We ran DFT (r2SCAN) on HfZr$_2$Te$_3$S$_2$ (space group R-3m) and found that its density is 6.30 g/cm³, its energy above competing phases is 45 meV/atom, its cohesive energy is 5.15 eV/atom and its states at Fermi level is 0.22 per eV per atom.
We ran DFT (r2SCAN) on LaCd$_3$Bi$_3$ (space group R-3) and found that its density is 8.09 g/cm³, its energy above competing phases is 5 meV/atom, its cohesive energy is 2.38 eV/atom and its states at Fermi level is 0.01 per eV per atom.
When CsKO (space group F-43m) is calculated with r2SCAN+rVV10, the density is 4.09 g/cm³, the energy above competing phases is 68 meV/atom and the cohesive energy is 2.65 eV/atom.
We ran DFT (r2SCAN) on Y12Co5Cu2 (space group Imm2) and found that its density is 5.46 g/cm³, its energy above competing phases is 67 meV/atom, its cohesive energy is 4.30 eV/atom and its states at Fermi level is 0.79 per eV per atom.
When α-Sm (space group R-3m) is calculated with optB86b-vdW, the density is 7.71 g/cm³, the energy above competing phases is 0 meV/atom and the states at Fermi level is 1.20 per eV per atom. As measured, it has a density of 7.52 g/cm³ (α, rhombohedral).
When grattarolaite (Fe$_3$O$_3$(PO$_4$)) is calculated with DFT (PBE), the density is 3.97 g/cm³, the energy above competing phases is -4 meV/atom and the cohesive energy is 5.21 eV/atom. When it is measured, the density is 4.06 g/cm³ (single crystal, 298 K, X-ray diffraction).
We ran DFT (r2SCAN) on Ba$_2$CuSbTe (space group P6$_3$/mmc) and found that its density is 5.62 g/cm³, its energy above competing phases is 26 meV/atom and its cohesive energy is 3.88 eV/atom.
When inverse Heusler Fe$_2$CoSi (space group F-43m) is calculated with DFT (r2SCAN), the density is 7.65 g/cm³, the energy above competing phases is 8 meV/atom, the cohesive energy is 5.00 eV/atom and the states at Fermi level is 0.56 per eV per atom.
When Cd$_2$VO$_3$(PO$_4$) (space group Cm) is calculated with r2SCAN+U, the density is 4.77 g/cm³ and the energy above competing phases is -9 meV/atom.
We ran DFT (PBE) on Cs8Te (space group Fm-3m) (no spin) and found that its density is 2.10 g/cm³, its cohesive energy is 1.22 eV/atom and its states at Fermi level is 0.75 per eV per atom.
When Li$_2$AuTl (space group F-43m) is calculated with DFT (PBE), the density is 9.33 g/cm³, the energy above competing phases is 28 meV/atom, the cohesive energy is 2.43 eV/atom and the states at Fermi level is 0.32 per eV per atom.
When Na$_2$AcCmTe$_4$ (space group I-4m2) is calculated with DFT (r2SCAN), the density is 6.10 g/cm³, the energy above competing phases is 31 meV/atom and the cohesive energy is 3.88 eV/atom.